Simulation summary

crystal; symmetry; system; method; result
YSc₂In₂N₅ (100) surface; C2/m; film 9.5 angstroms in thickness; DFT-PBE; work function φ 5.03 eV
AuBe (001) surface; P2₁3; film 11.6 angstroms in thickness; r2SCAN+D3(BJ)-ATM; work function φ 4.77 eV
In₂GaAlSb₄ (010) surface; Cm; film 6.8 angstroms in thickness; PET-OMat-S (machine-learned potential); γ_surf 0.42 J m-2
ordered Sc₀.₅In₀.₅N; P2/m; -; DFT (LDA); "calculated largest gap near E_F 1.441 eV; calculated HOMO-LUMO gap 1.441 eV"
Ti₃Ta₃Al₂C₄; P3m1; Hf(Ti) center (site 2 of 3), x_Hf = 11.1%; MS2; density of states within about 0.4 eV of the Fermi energy 0.304 states/eV per atom
SnSiO4; I41md; -; DFT-PBEsol; E_form -2.17 eV/atom
SnPb3Te4; R3m; Bi substituting for Sn, 1 in 4; DFT-PBEsol; substitution energy 0.58 eV
Lu4IrCuZn2; R-3m; (10-10) surface, 4.1 Å film; DFT-PBEsol; work function φ 3.24 eV